Simulation summary

| Compound | Theory | ΔEf [eV/atom] |
|---|---|---|
| CaBe2Ge2-type As2Ni2Pr | DFT-r2SCAN | -0.9 |